LAK with a full core hole on r2SCAN geometries run on amorphous In-Ga-Zn oxide (In:Ga:Zn = 5:1:6), hydroxyl's O at interstitial H (charge +1) (remark: such values missed their lab check; a learned potential made the glass; some sites aren't minima in HSE06; some sites include a lasting rearrangement of the glass) finished: scatter (1σ) of the shift of the centroid of the O K-edge absorption (over 30 sites) = 0.23 eV, shift of the centroid of the O K-edge absorption (relative to the same atom without the defect, mean over the 11 sites where it's bonded to 2 In and 1 Zn) = 0.93 eV, shift of the centroid of the O K-edge absorption (relative to the same atom without the defect, mean over the 7 sites where it's bonded to 3 In) = 1.08 eV, shift of the centroid of the O K-edge absorption (relative to the same atom without the defect, mean over the 8 sites where it's bonded to 1 In and 2 Zn) = 0.96 eV